First-principles data

According to MVS, CoRh3Bi4P4 [P1] has an electronic DOS in a window of about ±0.4 eV centered on the Fermi energy of 0.229 states/eV per atom.

According to r²SCAN+D3(BJ), trigonal Pt5 S1 Se8 Te1 [No. 156] (+2% (0001) biaxial strain, out-of-plane dimension fixed) (remark: doubtful) has an electronic DOS in a window of about ±0.4 eV centered on the Fermi energy of 0.277 states/eV per atom.

At the LDA level, NbC [P63/mmc] shows an electronic DOS in a window of about ±0.4 eV centered on the Fermi energy of 0.392 states/eV per atom.

According to optB86b-vdW, trigonal TaNb6WC4 (tantalum niobium tungsten carbide) [No. 156] has an electronic DOS in a window of about ±0.4 eV centered on the Fermi energy of 0.450 states/eV per atom.

According to GGA-PBEsol, trigonal Hg1 Mn5 Se3 Te3 [No. 156] has an electronic DOS in a window of about ±0.4 eV centered on the Fermi energy of 0.589 states/eV per atom, a spin polarization near the Fermi level of -70.76 % and a highest spin magnetic moment among all atomic sites of 4.334 μ_B.

At the LDA level, Mo2Co3Al [P63/mmc] shows an electronic DOS in a window of about ±0.4 eV centered on the Fermi energy of 1.366 states/eV per atom.

At the r²SCAN+rVV10 level, monoclinic intermetallic Ta2IrNi8 [No. 12] (+1.5% (001) biaxial strain, out-of-plane dimension fixed) shows an electronic DOS in a window of about ±0.4 eV centered on the Fermi energy of 1.014 states/eV per atom.

At the r²SCAN+rVV10 level, monoclinic Ni1 P3 Si2 [No. 8] (Imm2 configuration) shows an electronic DOS in a window of about ±0.4 eV centered on the Fermi energy of 0.247 states/eV per atom.

According to vdW-DF2, trigonal intermetallic Ni5Cu7 [No. 156] (+2.4% (0001) biaxial strain) has an electronic DOS in a window of about ±0.4 eV centered on the Fermi energy of 0.962 states/eV per atom, a spin polarization near the Fermi level of -30.07 % and a highest spin magnetic moment among all atomic sites of 0.418 μ_B.

According to GGA-PBEsol, tetragonal MgNi2O4 (magnesium nickel oxide) [No. 88] (NSP calculation) has an electronic DOS in a window of about ±0.4 eV centered on the Fermi energy of 0.962 states/eV per atom and a total energy relative to the FM-initialised calculation of 135.3 meV per Ni atom.

According to GGA-PBEsol, rhombohedral intermetallic ScZr3Co8 [No. 160] has an electronic DOS in a window of about ±0.4 eV centered on the Fermi energy of 1.245 states/eV per atom.

At the GGA-PBEsol level, monoclinic NbMoSn2S8 (niobium molybdenum tin sulfide) [No. 12] shows an electronic DOS in a window of about ±0.4 eV centered on the Fermi energy of 0.462 states/eV per atom.

At the r²SCAN level, TiNb15 [Pm-3m] (+0.8% biaxial strain in the (110) plane) shows an electronic DOS in a window of about ±0.4 eV centered on the Fermi energy of 1.411 states/eV per atom, a strain-induced change in total energy of 1.298 meV atom⁻¹ and a mean biaxial stress (tension positive) of 1.054 GPa.

According to r²SCAN, tetragonal Ba8LaYC10 (barium lanthanum yttrium carbide) [No. 75] (at the lattice parameters of Ba8LaYO10) has an electronic DOS in a window of about ±0.4 eV centered on the Fermi energy of 0.924 states/eV per atom.

At the SCAN+rVV10 level, Mo10B4AsP [I422] (+2% uniaxial strain along [100]) shows an electronic DOS in a window of about ±0.4 eV centered on the Fermi energy of 0.637 states/eV per atom.

According to rev-vdW-DF2, VWSe3Te [C2/m] has an electronic DOS in a window of about ±0.4 eV centered on the Fermi energy of 0.506 states/eV per atom.

According to TASK, orthorhombic intermetallic Ir2Rh4Al3Ga3 [No. 47] has an electronic DOS in a window of about ±0.4 eV centered on the Fermi energy of 0.319 states/eV per atom.

At the GGA-PBEsol level, Ta3Nb2CrC6 [P3m1] (-4.5% uniaxial strain along [1-100]) shows an electronic DOS in a window of about ±0.4 eV centered on the Fermi energy of 0.406 states/eV per atom, a spin polarization near the Fermi level of 15.44 %, a highest spin magnetic moment among all atomic sites of 1.476 μ_B, a strain-induced change in total energy of 33.77 meV atom⁻¹ and a σ (uniaxial, tension positive) of -22.55 GPa.

At the r²SCAN+D3(BJ) level, tetragonal Sr3Ru2O7 (+2% (110) biaxial strain) shows an electronic DOS in a window of about ±0.4 eV centered on the Fermi energy of 0.267 states/eV per atom, a spin polarization near the Fermi level of -82.34 % and a highest spin magnetic moment among all atomic sites of 1.257 μ_B.

According to r²SCAN, Ti3ZrBi2P2 [P3m1] (P3m1 order with 27% unlike pairs) has an electronic DOS in a window of about ±0.4 eV centered on the Fermi energy of 0.478 states/eV per atom.

At the r²SCAN level, orthorhombic intermetallic Fe3Ir3Co8 [No. 65] shows an electronic DOS in a window of about ±0.4 eV centered on the Fermi energy of 0.733 states/eV per atom, a spin polarization near the Fermi level of -47.04 % and a highest spin magnetic moment among all atomic sites of 3.124 μ_B.

At the r²SCAN level, Ir2AuCu21 [P2/m] shows an electronic DOS in a window of about ±0.4 eV centered on the Fermi energy of 0.438 states/eV per atom.

According to BLYP, BaHg2 [Imma] (remark: doubtful: it relaxed to a cell whose proportions differ from the given one's by over 8%) has an electronic DOS in a window of about ±0.4 eV centered on the Fermi energy of 0.591 states/eV per atom, a GH of 18.46 GPa, a modulus of elasticity (Hill average) of 48.52 GPa, a νH of 0.314, a longitudinal wave velocity of the polycrystalline aggregate of 2.744 km s⁻¹ and a transverse acoustic velocity vT in polycrystalline form of 1.429 km s⁻¹.

At the r²SCAN level, hexagonal Fe6 Ge4 Si2 Ti1 [No. 191] (remark: doubtful: the run may have ended in a false, metastable or unconverged electronic or spin state) shows an electronic DOS in a window of about ±0.4 eV centered on the Fermi energy of 0.542 states/eV per atom and a highest spin magnetic moment among all atomic sites of 2.355 μ_B.

At the r²SCAN level, orthorhombic Hf2TiVO8 (hafnium titanium vanadium oxide) [No. 25] (uniaxial strain ∥ [010]: -0.8%) shows an electronic DOS in a window of about ±0.4 eV centered on the Fermi energy of 0.135 states/eV per atom, a spin polarization near the Fermi level of 99.11 %, a highest spin magnetic moment among all atomic sites of 1.033 μ_B, a strain-induced change in total energy of 0.741 meV atom⁻¹ and a σ (uniaxial, tension positive) of -2.310 GPa.

At the HLE17 level, cubic FeCoAl4O8 (iron cobalt aluminum oxide) [No. 216] (at the lattice parameters of CdCoAl4O8) shows an electronic DOS in a window of about ±0.4 eV centered on the Fermi energy of 0.205 states/eV per atom, a spin polarization near the Fermi level of -100 % and a highest spin magnetic moment among all atomic sites of 3.605 μ_B.

At the HSE06 level, Sn3Si3C4Ge2 [P3m1] (at 4 GPa) shows an electronic DOS in a window of about ±0.4 eV centered on the Fermi energy of 0.117 states/eV per atom.

According to rev-vdW-DF2, Zr3S2Se2Te2 [P-3m1] (P-3m1 order with 0% unlike pairs) has an electronic DOS in a window of about ±0.4 eV centered on the Fermi energy of 0.287 states/eV per atom and a total energy with respect to the P3m1 configuration with 33% unlike-atom pairs of -4.785 meV atom⁻¹.

At the SOGGA level, trigonal S7 Sn3 Te1 Zr1 [No. 156] shows an electronic DOS in a window of about ±0.4 eV centered on the Fermi energy of 0.197 states/eV per atom.

At the LDA level, ZnIrBr6 [P3] shows an electronic DOS in a window of about ±0.4 eV centered on the Fermi energy of 0.603 states/eV per atom.

According to r²SCAN, tetragonal intermetallic WMo4Al3 [No. 140] (at the lattice parameters of WMo4Si3) has an electronic DOS in a window of about ±0.4 eV centered on the Fermi energy of 0.504 states/eV per atom.

According to GFN1-xTB (tight binding), trigonal ZrNb2WS8 (zirconium niobium tungsten sulfide) [No. 156] (remark: doubtful: it relaxed to a cell whose proportions differ from the given one's by over 8%) has an electronic DOS in a window of about ±0.4 eV centered on the Fermi energy of 0.674 states/eV per atom.